DFT results

## Tl2ZnSiSe4 (I-42m)
r2SCAN+rVV10 results
volume: 25.5 A^3/atom

## As2Mg2O7 (Cm, monoclinic)
r2SCAN+rVV10 results
heat of formation: -1.93 eV/atom

## BaHP (P2_1/m, monoclinic)
HSE06 results
calculated band gap E_g: 1.37 eV

## Fe2O11Sr4Ti2 (Cmmm, orthorhombic)
r2SCAN+U results
calculated E_g (direct): 2.46 eV

## Pb2SbTe4Tl (Cmmm, orthorhombic)
r2SCAN results
calculated E_g (direct): 0.48 eV

## As2AuNa5 (R-3m, rhombohedral)
r2SCAN results
calculated band gap E_g: 0.70 eV

## LuO6Pb2Sb (R3, rhombohedral)
r2SCAN results
ε_∞ (r2SCAN): 5.27

## AgFe3Se5 (Cm, monoclinic)
r2SCAN results
magnetic moment per atom: 0.00 Bohr magnetons per atom

## Be4KN4Y (P4/mcc, tetragonal)
r2SCAN+rVV10 results
volume: 10.8 A^3/atom

## Ba4O8SnZr (Cmmm, orthorhombic)
derived from the RPA on the volume (on PBEsol's orbitals) results
density calculated in the random-phase approximation: 6.34 g/cm3

## GeLuRh (Pnma, orthorhombic)
r2SCAN results
theoretical density: 10.91 g/cm3
formation energy with respect to competing phases: -38 meV/atom
cohesive energy: 5.59 eV/atom
DOS at E_F: 0.34 per eV per atom

## AsC2Y2 (C2/m, monoclinic)
r2SCAN results
magnetic moment per atom: 0.00 Bohr magnetons per atom